Compound & Space group & Method & Result \\
\hline
BeBO2F & Cc & DFT (PBE) & calculated min. direct gap 7.38 eV \\
VTiBaF7 & Cc & r2SCAN meta-GGA & average volume per atom 13.5 Å³/atom \\
TlCN & R3m & r2SCAN+rVV10 & calculated bandgap energy 2.58 eV \\
Li2CrSb & I4/mmm & DFT (PBE) & average volume per atom 17.8 Å³/atom \\
VTiN2 & P4/mmm & r2SCAN meta-GGA & formation enthalpy -1.62 eV atom⁻¹ \\
AuYK2Te3 & P6_3/mmc & DFT (PBE) & net magnetization 0.00 Bohr magnetons per atom \\
Al2V4TiC3 & R-3m & r2SCAN meta-GGA & K0 193 GPa \\
BaHfCl6 & P42/m & r2SCAN+rVV10 & formation enthalpy -2.50 eV atom⁻¹ \\
Cr3Fe2O12 & Pbcn & r2SCAN+U & maximum on-site magnetic moment 3.98 μ_B; Js 0.00 T; energy change from FM to the most stable non-FM ordering -7 meV per magnetic atom \\
MoCrLiCl7 & Pc & r2SCAN meta-GGA & formation enthalpy -1.50 eV atom⁻¹ \\
SnPtTe & Pca2_1 & HSE06 hybrid DFT & calculated bandgap energy 0.19 eV \\
BaSrAl4O8 & Imm2 & r2SCAN meta-GGA & formation enthalpy -3.34 eV atom⁻¹ \\
MnGeF6 & R-3 & r2SCAN meta-GGA & maximum on-site magnetic moment 4.26 μ_B; Js 0.00 T; energy change from FM to the most stable non-FM ordering -3 meV per magnetic atom \\
potassium ruthenate (K2RuO4) & P-62m & r2SCAN meta-GGA & maximum on-site magnetic moment 0.81 μ_B; Js 0.00 T; energy change from FM to the most stable non-FM ordering -79 meV per magnetic atom \\
BaN3Cl & P2_1/m & HSE06 hybrid DFT & calculated min. direct gap 5.59 eV; ρ_calc 3.62 g/cm3; signed distance to the hull of all other phases (positive above) 52 meV/atom \\
Pd3CrZr2 & P-3m1 & DFT (PBE) & net magnetization 0.58 Bohr magnetons per atom \\